{"formula": "VPd2Au2(110) slab", "sg": "I4/mmm", "case": "t_film = 5.9 Å", "xc": "MS-B86bl", "remark": "doubtful: it includes the strain energy of another functional's geometry", "surface energy σ [J/m²]": 1.6}
{"formula": "BaNiGe", "sg": "P4/nmm", "xc": "PBEsol", "density of states within about 0.2 eV of the Fermi energy [states/eV per atom]": 0.779, "shear modulus (VRH average) [GPa]": 13.63, "Hill Young's modulus EH [GPa]": 34.07, "elastic stiffness coefficient c11 [GPa]": 76.39, "elastic stiffness coefficient c12 [GPa]": 2.74, "elastic stiffness coefficient c13 [GPa]": 12.30}